Crystal & System & Method & Shortest bond from adsorbate H to surface Ga [Å] & Largest change in d(B–H) from the free to the adsorbed molecule [Å] \\
\hline
B$_{2}$H$_{6}$ on clean GaAs(110) & not dissociated, surface concentration 0.74E14 cm-2 & r²SCAN+rVV10 & 2.11 & 0.021 \\